First-principles data

## bare amorphous InGaZnO4, surface In atom (bonded to 4 O, and to O of the adsorbate; 1.2 Å below the adsorbate-free surface's top heavy atom) beside intact adsorbed RuO4, coverage 0.86 per nm²
r2SCAN on r2SCAN+rVV10 geometries results
remark: one small patch, and a learned potential made the glass
Bader atomic charge q(In) in the electronic ground state: 1.88 e
Q_Bader of In (final state, incl. core-hole charge): 2.33 e

## bixbyite indium oxide (#206), complex formed by Al at the In position and N at the O position, net charge +1, at the In lattice position having 6 O atoms 2.13 to 2.23 Å away
r2SCAN meta-GGA results
average net Bader charge of 2 indium atoms at a distance of 3.7 Å from the defect centre: 1.93 e
average net Bader charge of 2 oxygen atoms at a distance of 3.8 Å from the defect centre: -1.28 e
QTAIM charge of a single In atom 3.8 Å away from the defect centre: 1.89 e
QTAIM charge of a single O atom 3.9 Å away from the defect centre: -1.28 e
QTAIM charge of a single O atom 4.4 Å away from the defect centre: -1.27 e
QTAIM charge of a single O atom 4.6 Å away from the defect centre: -1.28 e

## indium phosphide, complex formed by a vacancy on the P sublattice and the H interstitial, net charge 0 e
r2SCAN meta-GGA results
remark: the vacancy's electrons may be shared out unevenly
average net Bader charge of 2 indium atoms at a distance of 2.2 Å from the defect centre: 0.83 e
average net Bader charge of 2 indium atoms at a distance of 2.7 Å from the defect centre: 0.58 e
average net Bader charge of 4 phosphorus atoms at a distance of 3.8 Å from the defect centre: -0.81 e
average net Bader charge of 2 phosphorus atoms at a distance of 3.9 Å from the defect centre: -0.81 e
average net Bader charge of 2 phosphorus atoms at a distance of 4.0 Å from the defect centre: -0.82 e
average net Bader charge of 2 indium atoms at a distance of 4.4 Å from the defect centre: 0.82 e